| formula | symmetry | theory | result |
|---|---|---|---|
| Er2Fe2Si2C | C2/m | DFT (r2SCAN) | electronic DOS at the Fermi energy 0.34 per eV per atom |
| SrNiRu<sub>2</sub>O<sub>8</sub> | C2/m, No. 12 | r²SCAN+U | rigidity modulus 21.8 GPa; modulus of elasticity 56.1 GPa; Poisson's coefficient ν 0.28; ρ 4.51 g/cc; hydrostatic bulk modulus 34.2 GPa; universal anisotropic index 3.1 |
| Ti2MnCo9 | R3m | DFT (r2SCAN) | net spin moment 1.22 Bohr magnetons per atom |
| VMo<sub>3</sub> | Fm-3m, No. 225 | DFT (r2SCAN) | electronic DOS at the Fermi energy 0.50 per eV per atom |
| BaF<sub>3</sub> | P2<sub>1</sub>/m, No. 11 | DFT (r2SCAN) | formation energy from the elements -3.14 eV per atom |
| YUF<sub>6</sub> | Fm-3m, No. 225 | r²SCAN+U | EFG V<sub>zz</sub> (Y) 0.00 ×10²¹ V/m²; EFG V<sub>zz</sub> (U) 0.00 ×10²¹ V/m²; EFG V<sub>zz</sub> (F) 3.40 ×10²¹ V/m²; F-site field-gradient asymmetry parameter 0.00 |
| HfZr2Co | Pnma | DFT (r2SCAN) | volume per atom 19.9 Å^3/atom |
| BaZn<sub>2</sub>Ge<sub>2</sub> | P4/nmm, No. 129 | DFT (r2SCAN) | real part ε<sub>1</sub> of the complex permittivity for 633 nm light 11; dielectric loss factor ε″ at 633 nm wavelength 18 |
| Ba<sub>3</sub>Pd<sub>8</sub>Ag | R3m, No. 160 | DFT (r2SCAN) | ρλ along the worst axis 28.9 ×10⁻¹⁶ Ω m² |
| AcCrOsO<sub>6</sub> | P312, No. 149 | r²SCAN+U | plasma frequency 0.23 eV; RMS Fermi velocity 0.79 ×10⁵ m/s; ρλ 802 ×10⁻¹⁶ Ω m²; min. plasma freq. 0.21 eV; largest principal plasma frequency 0.26 eV; resistivity × MFP along the best axis 626 ×10⁻¹⁶ Ω m² |
| Sr3O(CO4) | I4/mcm | DFT (r2SCAN) | electron effective mass in the ab plane 5.2 m_0; c-axis electron effective mass 1.1 m_0 |
| Ge<sub>2</sub>SiSe<sub>6</sub> | C2/c, No. 15 | hybrid DFT (HSE06) | calculated lowest direct bandgap 1.99 eV; calculated band gap including spin-orbit coupling 1.99 eV |
| CaHf(SO<sub>4</sub>)<sub>3</sub> | R3c, No. 161 | DFT (r2SCAN) | magnitude of the Hf quadrupole coupling constant 254 MHz; highest Hf NQR frequency 54.5 MHz; EFG V<sub>zz</sub> (S) -4.06 ×10²¹ V/m²; S-site field-gradient asymmetry parameter 0.42; magnitude of the S quadrupole coupling constant 6.82 MHz; highest S NQR frequency 3.51 MHz |
| Rb2BaCdBr6 | P21/c | r²SCAN+rVV10 | magnitude of the Ba quadrupole coupling constant 8.65 MHz; highest Ba NQR frequency 4.38 MHz; EFG V<sub>zz</sub> (Cd) 1.42 ×10²¹ V/m²; Cd-site field-gradient asymmetry parameter 0.37 |
| Sr<sub>6</sub>Ir(CN<sub>2</sub>)<sub>2</sub>N<sub>3</sub> | P2<sub>1</sub>2<sub>1</sub>2, No. 18 | DFT (r2SCAN) | mean atoms-in-molecules (AIM) basin volume for Sr 18.3 Å^3; mean atoms-in-molecules (AIM) basin volume for Ir 29.0 Å^3; mean atoms-in-molecules (AIM) basin volume for C 6.3 Å^3; mean atoms-in-molecules (AIM) basin volume for N 18.6 Å^3 |
| RbAg<sub>2</sub>Br<sub>6</sub> | C2/m, No. 12 | r²SCAN+rVV10 | bare intraband plasma frequency ħω_p 1.91 eV; smallest principal Drude plasma energy ħω_p 0.04 eV; lowest-energy plasmon 2.11 eV; interband transition threshold 1.03 eV; width of the transparency window above the plasmon 2.09 eV; percentage of solar radiation absorbed by an opaque slab 76 % |